tetragonal AlNi$_9$Hf$_2$ in P4/mmm, neutral vacant nickel site ($\mathrm{Va_{Ni}}$) (site 4 of 4), 48-atom cell
functional: r2SCAN meta-GGA
average nearest-neighbor outward relaxation at the defect site: -0.019 Å
maximum host-atom displacement Δr$_{max}$: 0.110 Å

tetragonal Ga$_2$Au$_2$Y(100) slab in P4/nmm, 6.4 Å film
functional: r2SCAN meta-GGA
work function Φ: 4.33 eV

rhombohedral AlGa$_4$N$_2$P$_3$ in R3m
functional: r2SCAN meta-GGA
density of states within about 0.2 eV of the Fermi energy: 0.040 states/eV per atom

hexagonal Ga$_2$CaBaSi$_2$ in P6$_3$/mmc, neutral gallium-on-silicon antisite ($\mathrm{Ga_{Si}}$), 36-atom cell, from the pure elements
functional: r2SCAN meta-GGA
formation energy E$_f$: -0.20 eV

MnB in Cmcm, (100) surface, 8.7 Å film
functional: GGA-PBEsol
computed E$_{gap}$: 0.00 eV
measured: bulk MnB (Pnma): band gap = 0 eV (a metal, no gap)

cubic cesium hexabromohafnate(111) slab, 6.2 Å film
functional: HSE12s
remark: doubtful: it includes the strain energy of another functional's geometry
specific surface energy: 0.05 J m⁻²

triclinic In$_4$Ni$_4$CaNa in P$\bar{1}$
functional: GGA-PBEsol
longitudinal sound velocity v$_l$ (polycrystalline): 3.949 km/s
shear sound speed (polycrystalline): 1.976 km/s
elastic Debye temperature θ$_D$: 245.2 K

cubic Mg$_2$Si (dimagnesium silicide) in Fm$\bar{3}$m
functional: DFT-LDA
remark: doubtful: it includes the strain energy of another functional's geometry
E$_{form}$: -0.17 eV per atom
measured: formation enthalpy = -63.59 kJ/mol (cubic)

Zn3AsBr2I in Pm, no. 6, neutral Zn monovacancy (V_Zn) (next to 1 As and 3 Br), 28 atoms per supercell
functional: CAM-B3LYP
remark: doubtful: the moment doesn't fit the electron count, so bands are partly filled on this k-mesh
computed largest energy gap near the Fermi level: 2.501 eV
computed E$_{LUMO}$ − E$_{HOMO}$: 0.000 eV
net magnetic moment of the simulation cell (spin only): 1.25 μB
max. atomic spin moment m$_s$: 0.444 μB

orthorhombic MgAu$_2$Pd$_3$ in Cmmm
functional: EAM (force field)
remark: doubtful: it relaxed to a cell whose proportions differ from the given one's by over 8%
Hill shear modulus: 32.87 GPa
VRH Young's modulus: 91.34 GPa
frequency of the highest optical mode at Γ in the computed cell: 344.6 1/cm
Poisson's ratio (Voigt–Reuss–Hill average): 0.389
longitudinal sound velocity v$_l$ (polycrystalline): 3.820 km/s
shear sound speed (polycrystalline): 1.627 km/s

hexagonal Al$_6$RhGe$_2$(10$\bar{1}$0) slab in P$\bar{6}$2m, 11.6 Å film
functional: DFT-LDA
density of states within about 0.2 eV of the Fermi energy: 0.332 states/eV per atom

trigonal Sn$_2$Hf$_3$S$_5$Se$_5$ in P3m1, chromium atom occupying a tin lattice site ($\mathrm{Cr_{Sn}}$) (site 2 of 2), 1 in 6
functional: rVV10
net magnetic moment of the simulation cell (spin only): 2.035 μB
max. atomic spin moment m$_s$: 2.296 μB

trigonal Al$_9$Cu$_2$Ni$_2$Pt$_2$ in P$\bar{3}$m1
functional: GAM
density of states within about 0.4 eV of the Fermi energy: 0.238 states/eV per atom

rhombohedral AlIn$_3$As$_2$Sb$_2$ in R3m
functional: SevenNet-l3i5+D3(BJ) (machine-learned potential)
compression modulus: 49 GPa

orthorhombic SnZn$_5$Ca$_6$ in Immm, neutral vacant calcium site ($\mathrm{Va_{Ca}}$) (next to 6 Ca, 2 Sn and 6 Zn), 24-atom cell
functional: r2SCAN meta-GGA
density of states within about 0.4 eV of the Fermi energy: 0.552 states/eV per atom

monoclinic Ba$_2$GeO$_2$S$_2$(010) slab in P2$_1$/m, 9.2 Å film
functional: HSE06 hybrid DFT
electron affinity χ: 2.11 eV

tetragonal Cs$_2$TeI$_4$ in I4/mmm, neutral vacant cesium site ($\mathrm{Va_{Cs}}$), 28-atom cell
functional: DFT-LDA
net magnetic moment of the simulation cell (spin only): 0.999 μB
max. atomic spin moment m$_s$: 0.167 μB

tetragonal Pd$_9$Zr$_2$Y in P4/mmm
functional: r2SCAN meta-GGA
density of states within about 0.4 eV of the Fermi energy: 0.133 states/eV per atom

monoclinic VMg$_2$O$_3$ in C2/m, neutral vacant oxygen site ($\mathrm{Va_{O}}$) (next to 3 Mg and 3 V), 48-atom cell
functional: r2SCAN meta-GGA
net magnetic moment of the simulation cell (spin only): 0.000 μB
max. atomic spin moment m$_s$: 2.493 μB

MgPdGa in Pnma, (100) surface, 8.7 Å film
functional: HSE06 hybrid DFT
density of states within about 0.2 eV of the Fermi energy: 0.381 states/eV per atom

Ni2CuAl3 in P21/m, neutral Cu-on-Ni antisite (site 1 of 2), 24-atom cell
functional: GGA-PBEsol
density of states within about 0.4 eV of the Fermi energy: 0.278 states/eV per atom

3C-carborundum, copper atom occupying a silicon lattice site ($\mathrm{Cu_{Si}}$), 1 in 27
functional: GGA-PBEsol
remark: doubtful
net magnetic moment of the simulation cell (spin only): 0.182 μB
max. atomic spin moment m$_s$: 0.034 μB

rhombohedral GaIn$_3$PSb$_3$(11$\bar{2}$0) slab in R3m, 11.1 Å film
functional: HSE06 hybrid DFT
IP: 5.00 eV

CrRh2Se4 in P-1, Mn substituting for Rh, 1 in 8
functional: GGA-PBEsol
density of states within about 0.4 eV of the Fermi energy: 0.590 states/eV per atom
spin polarization near the Fermi level: -0.33 %
net magnetic moment of the simulation cell (spin only): 4.117 μB
max. atomic spin moment m$_s$: 3.391 μB

monoclinic Bi$_2$Sc$_2$Sb$_2$Te$_9$ in Cm, isolated sheet, 1 layer
functional: HSE06+D3(BJ)
electron affinity χ: 4.05 eV

tetragonal BiCu$_2$Sc$_2$ in P4/mbm, neutral scandium-on-bismuth antisite ($\mathrm{Sc_{Bi}}$), 30-atom cell, from the pure elements
functional: SG4
remark: doubtful: it includes the strain energy of another functional's geometry
formation energy E$_f$: 1.05 eV

C54 titanium digermanide(010) slab, 10.7 Å film
functional: GGA-PBEsol
density of states within about 0.2 eV of the Fermi energy: 0.533 states/eV per atom

trigonal CdSb$_2$ in P$\bar{3}$m1, lead atom occupying an antimony lattice site ($\mathrm{Pb_{Sb}}$), 1 in 18
functional: HSE06 hybrid DFT
remark: doubtful: it includes the strain energy of another functional's geometry
ΔE$_{sub}$: -0.03 eV

Cd5ZnS2Se4 in P31m
functional: GGA-PBEsol
elastic Debye temperature θ$_D$: 203.3 K

tetragonal Be$_2$SrPAs in I4mm
functional: HSE03
m$_e$*: 0.36 m_0

anticotunnite dicesium sulfide, neutral interstitial krypton ($\mathrm{Kr_{i}}$), 48-atom cell
functional: WC
computed largest energy gap near the Fermi level: 2.134 eV
computed E$_{LUMO}$ − E$_{HOMO}$: 2.134 eV

triclinic GaAlPd$_4$S$_6$ in P1
functional: rSCAN
remark: doubtful: it includes the strain energy of another functional's geometry
E$_{form}$: -0.60 eV per atom